[HSE] 4H-SiC, magnesium atom occupying a silicon lattice site complexed with a native carbon interstitial (Mg_Si–C_i), ground-state structure at each charge state q (remark: not checked against measurements): charge-state transition level (1-/2-) referenced to the VBM = 2.47 eV, pressure dependence of the (-1/-2) level above E_V, d(E_T − E_V)/dP = 3 meV/GPa, pressure coefficient of the depth of the (-1/-2) charge transition level below the conduction band edge = -1 meV/GPa
[r2SCAN+rVV10 on r2SCAN geometries] interstitial Cd in amorphous Si3N4, lowest-energy site per supercell, averaged over supercells (remark: not checked against measurements; a learned potential made the glass; the guest binds to a flaw of the glass in some cells): charge-state transition level (2+/0) referenced to the VBM = 1.29 eV
[HSE] AlN, gold atom occupying an aluminum lattice site (Au_Al), N↑ − N↓ equivalent to 1 μB at q = -1 and 0 μB at q = -2: charge-state transition level (1-/2-) referenced to the VBM = 2.74 eV, charge-state transition level (1-/2-) under the CBM = 2.85 eV
[HSE] tetragonal SnO, tantalum interstitial (Ta_i) (remark: an unsure finite-size correction; a lower state may be missing; spin-orbit coupling matters here, and is left out; less sure for a partly filled d or f shell; a charge may not be stable; this method missed its lab check): charge-state transition level (3+/2+) referenced to the VBM = 0.06 eV, charge-state transition level (3+/2+) under the CBM = 0.28 eV, charge-state transition level (2+/1+) under the CBM = 0.12 eV, charge-state transition level (1+/0) under the CBM = 0.09 eV